Computed values

Within HSE06+D3(BJ), Mo3NbS8 (space group R3m) (remark: doubtful: the cell and its end members may not have kept one structure) is found to have an energy of mixing from MoS2 and NbS2 in the R3m structure of 1.366 meV/atom.
NbMoS4 (space group Pm) was studied in DFT (LDA) (remark: doubtful: it includes the strain energy of another functional's geometry), where its energy of mixing from MoS2 and NbS2 in the R3m structure equals 3.417 meV/atom.